{"compound": "Gd16Ir4In4O", "space_group": "F-43m", "method": "r2SCAN", "magnetic moment per atom [μB per atom]": 0.6}
{"compound": "LuFe2Si2", "space_group": "I4/mmm", "method": "r2SCAN", "average partial charge on lutetium by Bader partitioning [e]": 1.64, "average partial charge on iron by Bader partitioning [e]": 0.03, "average partial charge on silicon by Bader partitioning [e]": -0.85}
{"compound": "Au3In2Sb", "space_group": "Cmcm", "method": "r2SCAN", "density of states at the Fermi level [per eV per atom]": 0.31}
{"compound": "hexagonal Sc3PdAuIn3", "space_group": "P-6, no. 174", "method": "r2SCAN", "Sc 3d PDOS per atom integrated over occupied states": 1.8, "occupied Sc 3d band centre relative to E_F [eV]": -2.07, "Pd 4d PDOS per atom integrated over occupied states": 9.2, "occupied Pd 4d band centre relative to E_F [eV]": -3.75, "Au 5d PDOS per atom integrated over occupied states": 9.5, "occupied Au 5d band centre relative to E_F [eV]": -5.44}
{"compound": "La2Ir3PdSn4", "space_group": "P-4m2", "method": "r2SCAN", "real dielectric function ε_1(633 nm)": -1.3, "ε″(633 nm)": 12}
{"compound": "orthorhombic Sr4IrZn3", "space_group": "Pmm2, no. 25", "method": "r2SCAN", "B_0 [GPa]": 31}
{"compound": "Ba4LaO5", "space_group": "I4", "method": "r2SCAN", "modulus of rigidity [GPa]": 38.5, "Young's modulus E [GPa]": 98.7, "Poisson's ratio ν": 0.28, "density ρ [g/cc]": 6.29, "B [GPa]": 75.0, "universal elastic anisotropy (A_U)": 0.04}
{"compound": "tetragonal TiPdAl5", "space_group": "P4/mmm, no. 123", "method": "r2SCAN", "remark": "metallic, and in good metals electrons carry most of the heat", "Pugh's ratio B/G": 1.93, "speed of sound (longitudinal) [km s⁻¹]": 6.87, "speed of sound (transverse waves) [km s⁻¹]": 3.80, "mean sound velocity v_m [km s⁻¹]": 4.23, "T_D [K]": 498, "minimum lattice thermal conductivity [W/(m·K)]": 1.3}
{"compound": "orthorhombic FeCoP2", "space_group": "Pmn2_1, no. 31", "method": "r2SCAN", "real dielectric function ε_1(633 nm)": 11, "ε″(633 nm)": 22}
{"compound": "cubic BaNpO3", "space_group": "Pm-3m, no. 221", "method": "r2SCAN+U", "computed lowest direct bandgap [eV]": 2.42, "computed electronic band gap E_g with SOC included [eV]": 2.10}
{"compound": "monoclinic ordered Hg0.5Cd0.5Te", "space_group": "Cm, no. 8", "method": "r2SCAN+rVV10", "B_0 [GPa]": 43}
{"compound": "rhombohedral Sr3GaRhO6", "space_group": "R-3c, no. 167", "method": "GW (G₀W₀@r2SCAN)", "computed bandgap energy [eV]": 3.9}